Simulation summary

Task: estimate the r2SCAN+rVV10 result for the etch step (*Si)2(*SiCl)SiCl + Cl(g) → Si-Cl-Si, with the radical bridging the two atoms whose bond has parted (Cl• breaking the Si-Si dimer bond; doped with As; As in place of a subsurface Si, two bonds from the site) on Si(100)-(2×1):Cl with one Cl per dimer atom (1.18 nm² cell) (remark: for very heavy doping, and the dopant's effect is uncertain by about 0.1 eV).
Answer: product Si-Cl bond length (new bond) 2.24 angstrom